Compound; Case; Method; Remark; Zn 2p3/2 BE (vs. E_vac of the adsorbate-free surface, one-point calibration to experiment) [eV]
hydroxyl-terminated wurtzite ZnO(0001) with bridging OH at a surface density of 5.6 nm⁻²; "surface Zn atom (bonded to 4 O, and to N of the adsorbate; 1.1 Å below the adsorbate-free surface's top heavy atom) beside the adsorbed product of the step O-H* + Sn(iPr)(NMe2)3 → O-Sn(iPr)(NMe2)2* + HNMe2, surface coverage 0.92 nm⁻²"; r²SCAN ΔSCF on r²SCAN+rVV10 geometries; "its lab check passed, but had no case like this; the slab has an unscreened polarization field; the slab's own field lowers the top's lines by roughly 0.2 eV against the substrate's; its calibration, in a metal, may not carry over; the product may have lower forms"; 1023.98